Calculated properties

Q: What does GGA-PBEsol give for potassium substituting for niobium in Nb₃S₄ (No. 176) (on 1 of 12 sublattice sites)?
A: The substitution energy is 2.85 eV.

Q: What does GGA-PBEsol give for magnesium substituting for manganese in AlMn (No. 221) (on 1 of 16 sublattice sites)?
A: The substitution energy is 1.13 eV.

Q: What does GGA-PBEsol give for cobalt substituting for iron (site 2 of 2) in SnTlFe₂O₆ (No. 146) (on 1 of 8 sublattice sites) (remark: doubtful)?
A: The substitution energy is 0.86 eV.

Task: estimate the DFT-LDA result for Cr substituting for Pt in fluorite-type PtSn2 (Fm-3m) (1 in 8).
Answer: substitution energy 2.19 eV

Q: What does GGA-PBEsol give for selenium substituting for nitrogen (5-fold site) in Ta₄N₅ (No. 87) (on 1 of 20 sublattice sites)?
A: The substitution energy is 4.09 eV.

Q: What does MACE-MPA-0 (machine-learned potential) give for aluminum substituting for copper (site 1 of 2) in luzonite Cu₃AsS₄ (on 1 of 12 sublattice sites)?
A: The substitution energy is -1.43 eV.

Q: What does GGA-PBEsol give for arsenic substituting for antimony in Cu₂TiSb (No. 123) (on 1 of 8 sublattice sites)?
A: The substitution energy is -0.38 eV.

Task: estimate the SevenNet-0 (machine-learned potential) result for sodium substituting for vanadium in L12 Rh₃V (on 1 of 8 sublattice sites).
Answer: substitution energy 1.71 eV

Task: estimate the GGA-PBEsol result for cadmium substituting for aluminum (site 1 of 2) in AlIn₃As₄ (No. 6) (on 1 of 4 sublattice sites) (remark: doubtful).
Answer: substitution energy 1.08 eV

Task: estimate the r²SCAN result for phosphorus substituting for copper in chalcopyrite CuBSe₂ (No. 122) (on 1 of 8 sublattice sites).
Answer: substitution energy 3.35 eV

Task: estimate the GGA-PBEsol result for magnesium substituting for manganese in FeMn₃Hf₂ (No. 166) (on 1 of 12 sublattice sites).
Answer: substitution energy 1.79 eV

Task: estimate the GGA-PBEsol result for calcium substituting for barium in Ga₄Ba (No. 139) (on 1 of 5 sublattice sites).
Answer: substitution energy 0.54 eV

Q: What does SevenNet-0 (machine-learned potential) give for antimony substituting for selenium in Al₄C₂SSe (No. 82) (on 1 of 8 sublattice sites)?
A: The substitution energy is 2.36 eV.

Q: What does AM05 give for germanium substituting for arsenic (site 2 of 3) in Al₅InN₃As₃ (No. 8) (on 1 of 9 sublattice sites) (remark: doubtful: it includes the strain energy of another functional's geometry)?
A: The substitution energy is 1.45 eV.

Task: estimate the PET-MAD-S 1.6 (machine-learned potential) result for scandium substituting for hafnium in full-Heusler SnNi₂Hf (on 1 of 8 sublattice sites).
Answer: substitution energy -0.36 eV

Q: What does r²SCAN+rVV10 give for titanium substituting for indium in InCd₂AgS₄ (No. 121) (on 1 of 5 sublattice sites)?
A: The substitution energy is -1.21 eV.